DFT results

Formula & System & Theory & Remark & Shortest Rh-Rh bond distance [Å] & Maximum Rh–Rh bond length [Å] & Minimum Rh–C bond distance to the adsorbed species [Å] & max. Rh-C bond length (substrate-adsorbate) [Å] \\
\hline
clean Rh(111) & surface Rh atom (bonded to 9 Rh, and to 2 C of the adsorbate; 0.2 Å above the adsorbate-free surface's top heavy atom) beside reacted thiophene (rearranged), surface coverage 1.01 nm⁻² & r2SCAN+rVV10 & other products may be lower & 2.64 & 2.81 & 2.14 & 2.27 \\